DFT results

| Compound | Space group | Case | Functional | Result |
|---|---|---|---|---|
| zincblende BP | - | +1% uniaxial deformation along [110] | optPBE-vdW | strain energy 1.304 meV/atom; σ (uniaxial, tension positive) 3.600 GPa |
| tetragonal Ba4H4IBr3 | No. 107 | - | DFT-PBEsol | softest optical mode frequency at q = 0 (negative if unstable) 57.72 cm-1; mean clamped-ion dielectric constant 4.327; static refractive index n(0) averaged over directions 2.080; Δn (ne − no) -0.007 |